orthorhombic BaSrMgS₂I₂ (#63) by PET-OMat-S (machine-learned potential) => polycrystalline shear modulus in the Voigt-Reuss-Hill approximation 15.67 GPa, isotropic Young's modulus in the Voigt–Reuss–Hill (VRH) scheme 39.88 GPa, highest Γ-point phonon frequency of the simulation cell 352.7 cm-1, energy relative to the ordered I4mm structure 1.803 meV per atom, polycrystalline Poisson's ratio ν (Hill average) 0.272, polycrystalline longitudinal sound velocity 3.424 km/s
rhombohedral YZr₂Rh₄Zn (#166) by TM (remark: doubtful: it includes the strain energy of another functional's geometry) => formation enthalpy -0.7 eV/atom
orthorhombic MgLu₂O₄ (#64) by HSE06+BSE => index of refraction n at a wavelength of 589 nm accounting for electron-hole attraction 2.094
monoclinic Sc₃CuAu (#10) by LDA (remark: doubtful: it includes the strain energy of another functional's geometry) => formation enthalpy -0.3 eV/atom